| formula | space group | case | method | remark | result |
|---|---|---|---|---|---|
| rhombohedral Ge2Bi2Te5 | R3m, rhombohedral | - | r2SCAN-L | - | theoretical smallest direct gap 0.428 eV |
| Li2InGaO4 | I-4 | at 3 GPa | PBEsol | without LO-TO splitting | highest zone-center phonon frequency 652 cm⁻¹ |